Formula & Space group & System & Method & Remark & ¹²⁵Te isotropic hyperfine parameter a [MHz] & Anisotropic ¹²⁵Te hyperfine constant b (A∥ = a + 2b) [MHz] \\
\hline
diamond cubic Si & Fd$\bar{3}$m, cubic & ($\mathrm{C_{Si}}$ + $\mathrm{Te_{Si}}$) complex, charge +1, spin 1/2, about C3v symmetry, nucleus: Te with 3 Si at 2.58 Å, part of the defect, 2.97 Å from the atom with the most spin & r2SCAN on HSE06 geometries & sensitive to the k-mesh; rough, as it's sensitive to the k-mesh; the isotropic part lacks core polarization; in a test radical the isotropic part was over 25% off the all-electron value & -1445 & -37.3 \\